Simulation summary

compound & system & method & remark & result \\
\hline
short-circuited metal-insulator-metal stack (metal: Ir(111), insulator: wurtzite GaN(0001)) & monodomain ferroelectric 8 cation layers thick, fcc Ir constrained to its in-plane lattice, abrupt interfaces & RPBE on r2SCAN+rVV10 geometries & the same calculation in r2SCAN+rVV10 missed its lab check; includes any change in the interface's bonding & change in electron barrier height on polarisation reversal (pointing away from the electrode minus towards it) -0.54 eV \\
shorted ferroelectric capacitor with P4mm PbTiO$_{3}$(001) meeting the terminal Rh plane of RhAl(001) at both interfaces & abrupt interfaces, CsCl-type RhAl strained to match a single-domain, PbO-terminated film of 17 cation planes & PBEsol with a finer k-mesh on r2SCAN+rVV10 geometries & the same calculation in r2SCAN+rVV10 missed its lab check; the electrode is strained by up to 7.8%; includes any change in the interface's bonding & change in electron barrier height on polarisation reversal (pointing away from the electrode minus towards it) 0.26 eV \\
wurtzite-type Al$_{0.67}$Sc$_{0.33}$N(0001) capacitor with Rh-terminated RhAl(001) electrodes at zero bias & t = 8 cation layers, ordered zigzag chains of minority cations, RhAl (CsCl type) strained to film, monodomain, abrupt interfaces & TASK on r2SCAN+rVV10 geometries & the same calculation in r2SCAN+rVV10 missed its lab check; the electrode is strained by up to 5.3%; includes any change in the interface's bonding & change in electron barrier height on polarisation reversal (pointing away from the electrode minus towards it) 1.02 eV \\
wurtzite-type AlN(0001) capacitor with Ti-terminated TiN(111) electrodes at zero bias & thickness 8 cation planes, B1-TiN strained in plane to the ferroelectric, atomically sharp interfaces, monodomain & LDA on r2SCAN+rVV10 geometries & the same calculation in r2SCAN+rVV10 missed its lab check; sensitive to spin; includes any change in the interface's bonding & change in electron barrier height on polarisation reversal (pointing away from the electrode minus towards it) -0.26 eV \\
short-circuited metal-insulator-metal stack (metal: Pt(111), insulator: wurtzite ZnO(0001)) & monodomain ferroelectric 8 cation layers thick, fcc Pt constrained to its in-plane lattice, abrupt interfaces & RPBE on r2SCAN+rVV10 geometries & the same calculation in r2SCAN+rVV10 missed its lab check; carriers spilled into the film in r2SCAN+rVV10, so barriers and fields reflect a pinned band edge, not the interface; includes any change in the interface's bonding & change in electron barrier height on polarisation reversal (pointing away from the electrode minus towards it) -0.60 eV \\
Pd/o-ZrO$_{2}$/Pd stack in short circuit ((001)-oriented Pca2_1 film, (111)-oriented metal) & 8 cation layers thick, fcc Pd strained to match the film, abrupt interfaces, single domain, polarization referenced to cubic fluorite & spin-polarized r2SCAN+rVV10 on geometries relaxed without spin & the same calculation in r2SCAN+rVV10 missed its lab check; the electrode is strained by up to 5.9%; includes any change in the interface's bonding & change in electron barrier height on polarisation reversal (pointing away from the electrode minus towards it) -0.31 eV \\
short-circuited metal-insulator-metal stack (metal: Al(111), insulator: wurtzite Al$_{0.67}$Sc$_{0.33}$N(0001)) & t$_{FE}$ = 16 cation layers, ordered alloy (minority-cation zigzag chains), Al (fcc) strained to the FE, abrupt interfaces, single domain & LDA on r2SCAN+rVV10 geometries & the same calculation in r2SCAN+rVV10 missed its lab check; an electrode reconstructed; includes any change in the interface's bonding & change in electron barrier height on polarisation reversal (pointing away from the electrode minus towards it) -0.15 eV \\
Mo/o-Hf$_{0.5}$Zr$_{0.5}$O$_{2}$/Mo stack in short circuit ((001)-oriented Pca2_1 film, (110)-oriented metal) & 8 cation planes thick, ordered alloy, bcc Mo strained to fit the film, abrupt single-domain model, polarization counted from cubic fluorite, with Ti in place of all the outermost cations at its top interface, at the top electrode & TASK on r2SCAN+rVV10 geometries & the same calculation in r2SCAN+rVV10 missed its lab check; includes any change in the interface's bonding & change in electron barrier height on polarisation reversal (pointing away from the electrode minus towards it) -0.82 eV \\
a shorted capacitor of polar (Pca21) Hf0.5Zr0.5O2 (001) between VN(110) electrodes & 8 cation planes thick, ordered alloy, rock-salt VN strained to fit the film, single domain, polarization counted from cubic fluorite & LDA on r2SCAN+rVV10 geometries & the same calculation in r2SCAN+rVV10 missed its lab check; the electrode is strained by up to 6.4%; an electrode reconstructed; an interface reacted; includes any change in the interface's bonding & change in electron barrier height on polarisation reversal (pointing away from the electrode minus towards it) 0.29 eV \\
a shorted capacitor of wurtzite Al0.67Sc0.33N (0001) between Al-ended RuAl(001) electrodes & 8 cation planes thick, ordered alloy with zigzag chains of the rarer cation, CsCl-type RuAl strained to fit the film, abrupt single-domain model & r2SCAN+rVV10 & this method missed its lab check; the electrode is strained by up to 5.5%; includes any change in the interface's bonding & change in electron barrier height on polarisation reversal (pointing away from the electrode minus towards it) -0.04 eV; switching-induced shift of the electron injection barrier, extrapolated to a thick film (P away from minus toward the electrode) -0.04 eV; effective electrode screening length (λ$_{eff}$) -0.002 Å \\
wurtzite-type AlN(0001) capacitor with V-terminated VN(111) electrodes at zero bias & thickness 8 cation planes, B1-VN strained in plane to the ferroelectric, atomically sharp interfaces, monodomain & spin-polarized r2SCAN+rVV10 on geometries relaxed without spin & the same calculation in r2SCAN+rVV10 missed its lab check; the electrode is strained by up to 5.6%; an electrode reconstructed; includes any change in the interface's bonding & change in electron barrier height on polarisation reversal (pointing away from the electrode minus towards it) -1.48 eV \\
Mo/o-HfO$_{2}$/Mo stack in short circuit ((001)-oriented Pca2_1 film, (110)-oriented metal) & abrupt single-domain model, 8 cation planes across the film, bcc Mo lattice-matched to the film by strain, cubic fluorite as the polarization reference & RPBE on r2SCAN+rVV10 geometries & the same calculation in r2SCAN+rVV10 missed its lab check; includes any change in the interface's bonding & change in electron barrier height on polarisation reversal (pointing away from the electrode minus towards it) -0.22 eV \\
polar orthorhombic Hf$_{0.5}$Zr$_{0.5}$O$_{2}$(111) thin film (space group Pca2_1) with rhodium (111) top and bottom electrodes shorted together & film thickness 6 cation planes, chemically ordered alloy, face-centered cubic rhodium strained in-plane to match the film, atomically sharp interfaces, single-domain state, P measured from cubic fluorite & LDA on r2SCAN+rVV10 geometries & the same calculation in r2SCAN+rVV10 missed its lab check; includes any change in the interface's bonding & change in electron barrier height on polarisation reversal (pointing away from the electrode minus towards it) -0.08 eV \\
ZrB$_{2}$(0001)/w-AlN(0001)/ZrB$_{2}$(0001) junction in short circuit with B termination of both electrodes & idealized single-domain stack with sharp interfaces, film of 8 cation planes, its in-plane lattice imposed on ZrB$_{2}$ (AlB$_{2}$ prototype) & TASK on r2SCAN+rVV10 geometries & the same calculation in r2SCAN+rVV10 missed its lab check; includes any change in the interface's bonding & change in electron barrier height on polarisation reversal (pointing away from the electrode minus towards it) -1.54 eV \\
short-circuited metal-insulator-metal stack (metal: Rh(110), insulator: wurtzite Al$_{0.67}$Sc$_{0.33}$N(0001)) & t$_{FE}$ = 8 cation layers, ordered alloy (minority-cation zigzag chains), Rh (fcc) strained to the FE, abrupt interfaces, single domain & LDA on r2SCAN+rVV10 geometries & the same calculation in r2SCAN+rVV10 missed its lab check; the electrode is strained by up to 5.0%; includes any change in the interface's bonding & change in electron barrier height on polarisation reversal (pointing away from the electrode minus towards it) 0.83 eV \\
wurtzite-type Al$_{0.67}$Sc$_{0.33}$N(0001) capacitor with Nb-terminated NbN(111) electrodes at zero bias & monodomain ordered-alloy ferroelectric (zigzag minority-cation chains) 8 cation layers thick, B1 NbN constrained to its in-plane lattice, abrupt interfaces & LDA on r2SCAN+rVV10 geometries & the same calculation in r2SCAN+rVV10 missed its lab check; the electrode is strained by up to 5.0%; a band edge may be pinned at the Fermi level; includes any change in the interface's bonding & change in electron barrier height on polarisation reversal (pointing away from the electrode minus towards it) 0.58 eV \\
wurtzite-type Al$_{0.67}$Sc$_{0.33}$N(0001) capacitor with Ti-terminated TiN(111) electrodes at zero bias & 8 cation planes thick, ordered alloy with zigzag chains of the rarer cation, rock-salt TiN strained to fit the film, abrupt single-domain model, with 2/3 N added for each outermost cation at its top interface, at the bottom electrode & PBEsol on r2SCAN+rVV10 geometries & the same calculation in r2SCAN+rVV10 missed its lab check; the electrode is strained by up to 5.6%; an electrode reconstructed; includes any change in the interface's bonding & change in electron barrier height on polarisation reversal (pointing away from the electrode minus towards it) -0.95 eV \\
shorted FeCAP made of (001)-oriented Pca21 Hf$_{0.5}$Zr$_{0.5}$O$_{2}$ and (100)-oriented, oxygen-terminated IrO$_{2}$ electrodes & 8 cation planes thick, ordered alloy, rutile IrO2 strained to fit the film, abrupt single-domain model, polarization counted from cubic fluorite & PBEsol with a finer k-mesh on r2SCAN+rVV10 geometries & the same calculation in r2SCAN+rVV10 missed its lab check; includes any change in the interface's bonding & change in electron barrier height on polarisation reversal (pointing away from the electrode minus towards it) 1.61 eV \\
W/o-Hf$_{0.5}$Zr$_{0.5}$O$_{2}$/W stack in short circuit ((001)-oriented Pca2_1 film, (110)-oriented metal) & 8 cation planes thick, ordered alloy, bcc W strained to fit the film, abrupt single-domain model, polarization counted from cubic fluorite, with 1 O added for each outermost cation at its top interface, at the top electrode & RPBE on r2SCAN+rVV10 geometries & the same calculation in r2SCAN+rVV10 missed its lab check; includes any change in the interface's bonding & change in electron barrier height on polarisation reversal (pointing away from the electrode minus towards it) 0.61 eV \\
wurtzite-type AlN(0001) capacitor with N-terminated HfN(111) electrodes at zero bias & thickness 8 cation planes, B1-HfN strained in plane to the ferroelectric, atomically sharp interfaces, monodomain & RPBE on r2SCAN+rVV10 geometries & the same calculation in r2SCAN+rVV10 missed its lab check; includes any change in the interface's bonding & change in electron barrier height on polarisation reversal (pointing away from the electrode minus towards it) -1.57 eV \\
tetragonal PbTiO$_{3}$(001) thin film (space group P4mm) with palladium (001) top and bottom electrodes shorted together & 16 cation planes thick, ending in TiO2 below and PbO above, fcc Pd strained to fit the film, abrupt single-domain model, at the bottom electrode & LDA on r2SCAN+rVV10 geometries & the same calculation in r2SCAN+rVV10 missed its lab check; carriers spilled into the film in r2SCAN+rVV10, so barriers and fields reflect a pinned band edge, not the interface; includes any change in the interface's bonding & change in electron barrier height on polarisation reversal (pointing away from the electrode minus towards it) 1.04 eV \\
shorted MFM stack of RuAl(110)/o-ZrO$_{2}$(001) (Pca21)/RuAl(110) & 8 cation monolayers, single-domain state, abrupt contacts to CsCl-type RuAl strained onto the film, P defined relative to centrosymmetric cubic fluorite & LDA on r2SCAN+rVV10 geometries & the same calculation in r2SCAN+rVV10 missed its lab check; includes any change in the interface's bonding & change in electron barrier height on polarisation reversal (pointing away from the electrode minus towards it) -0.17 eV \\
a shorted capacitor of wurtzite Zn0.67Mg0.33O (0001) between Ti-ended TiN(111) electrodes & 8 cation planes thick, ordered alloy with zigzag chains of the rarer cation, rock-salt TiN strained to fit the film, single domain & r2SCAN+rVV10 & this method missed its lab check; the electrode is strained by up to 6.1%; an interface reacted; carriers spilled into the film in r2SCAN+rVV10, so barriers and fields reflect a pinned band edge, not the interface; includes any change in the interface's bonding & change in electron barrier height on polarisation reversal (pointing away from the electrode minus towards it) -1.61 eV; switching-induced shift of the electron injection barrier, extrapolated to a thick film (P away from minus toward the electrode) -1.48 eV; effective electrode screening length (λ$_{eff}$) -0.079 Å \\
tetragonal BaTiO$_{3}$(001) thin film (space group P4mm) with iridium (001) top and bottom electrodes shorted together & 17 cation planes thick, ending in BaO, fcc Ir strained to fit the film, abrupt single-domain model & LDA on r2SCAN+rVV10 geometries & the same calculation in r2SCAN+rVV10 missed its lab check; carriers spilled into the film in r2SCAN+rVV10, so barriers and fields reflect a pinned band edge, not the interface; includes any change in the interface's bonding & change in electron barrier height on polarisation reversal (pointing away from the electrode minus towards it) -0.79 eV \\
short-circuited thin-film capacitor of (001)-oriented P4mm BaTiO$_{3}$ contacted by the RuO$_{2}$ planes of two SrRuO$_{3}$(001) electrodes & 17 cation layers, BaO-terminated, -1% biaxial strain, cubic perovskite SrRuO$_{3}$ strained to match the film, abrupt interfaces, single domain & LDA on r2SCAN+rVV10 geometries & the same calculation in r2SCAN+rVV10 missed its lab check; sensitive to spin; a band edge is near the Fermi level in r2SCAN+rVV10, so carriers may spill into the film; includes any change in the interface's bonding & change in electron barrier height on polarisation reversal (pointing away from the electrode minus towards it) 0.88 eV \\
a shorted capacitor of wurtzite GaN (0001) between O-ended RuO2(101) electrodes & 8 cation planes thick, rutile RuO2 strained to fit the film, single domain & RPBE on r2SCAN+rVV10 geometries & the same calculation in r2SCAN+rVV10 missed its lab check; the electrode is strained by up to 5.2%; an electrode reconstructed; an interface reacted; includes any change in the interface's bonding & change in electron barrier height on polarisation reversal (pointing away from the electrode minus towards it) 0.74 eV \\
short-circuited metal-insulator-metal stack (metal: Mo(110), insulator: wurtzite Al$_{0.67}$Sc$_{0.33}$N(0001)) & 8 cation planes thick, ordered alloy with zigzag chains of the rarer cation, bcc Mo strained to fit the film, abrupt single-domain model, with 2/3 N added for each outermost cation at its top interface, at the top electrode & PBEsol on r2SCAN+rVV10 geometries & the same calculation in r2SCAN+rVV10 missed its lab check; an electrode reconstructed; includes any change in the interface's bonding & change in electron barrier height on polarisation reversal (pointing away from the electrode minus towards it) 0.11 eV \\
Ru/o-Hf$_{0.5}$Zr$_{0.5}$O$_{2}$/Ru stack in short circuit ((111)-oriented Pca2_1 film, (0001)-oriented metal) & 6 cation planes thick, ordered alloy, hcp Ru strained to fit the film, abrupt single-domain model, polarization counted from cubic fluorite, with 1/2 O removed and 1/2 F added for each outermost cation at its top interface, at the bottom electrode & LDA on r2SCAN+rVV10 geometries & the same calculation in r2SCAN+rVV10 missed its lab check; includes any change in the interface's bonding & change in electron barrier height on polarisation reversal (pointing away from the electrode minus towards it) -0.24 eV \\
shorted capacitor of wurtzite Al0.67Sc0.33N (0001) on Ti-ended TiN(111) and under Al(111) & 8 cation planes thick, ordered alloy with zigzag chains of the rarer cation, rock-salt TiN and fcc Al strained to fit the film, abrupt single-domain model, at the top electrode & LDA on r2SCAN+rVV10 geometries & the same calculation in r2SCAN+rVV10 missed its lab check; the bottom electrode is strained by up to 5.6%; an electrode reconstructed; includes any change in the interface's bonding & change in electron barrier height on polarisation reversal (pointing away from the electrode minus towards it) 0.07 eV \\
wurtzite-type AlN(0001) capacitor with O-terminated IrO$_{2}$(100) electrodes at zero bias & thickness: 8 cation planes, electrodes: IrO$_{2}$ (rutile) strained to the film, domain state: single & r2SCAN+rVV10 & this method missed its lab check; an electrode reconstructed; an interface reacted; includes any change in the interface's bonding & change in electron barrier height on polarisation reversal (pointing away from the electrode minus towards it) 0.30 eV; switching-induced shift of the electron injection barrier, extrapolated to a thick film (P away from minus toward the electrode) 0.30 eV; effective electrode screening length (λ$_{eff}$) 0.010 Å \\
tetragonal PbZr$_{0.5}$Ti$_{0.5}$O$_{3}$(001) thin film (space group P4mm) with copper (001) top and bottom electrodes shorted together & 17 cation planes thick, ending in (Zr,Ti)O2, ordered alloy, fcc Cu strained to fit the film, abrupt single-domain model & r2SCAN+rVV10 & this method missed its lab check; includes any change in the interface's bonding & change in electron barrier height on polarisation reversal (pointing away from the electrode minus towards it) 1.08 eV; switching-induced shift of the electron injection barrier, extrapolated to a thick film (P away from minus toward the electrode) 1.20 eV; effective electrode screening length (λ$_{eff}$) 0.063 Å \\
tetragonal PbTiO$_{3}$(001) thin film (space group P4mm) with vanadium (001) top and bottom electrodes shorted together & 16 cation planes thick, ending in TiO2 below and PbO above, bcc V strained to fit the film, abrupt single-domain model, at the top electrode & RPBE on r2SCAN+rVV10 geometries & the same calculation in r2SCAN+rVV10 missed its lab check; the electrode is strained by up to 7.9%; carriers spilled into the film in r2SCAN+rVV10, so barriers and fields reflect a pinned band edge, not the interface; sensitive to the k-mesh; includes any change in the interface's bonding & change in electron barrier height on polarisation reversal (pointing away from the electrode minus towards it) -0.03 eV \\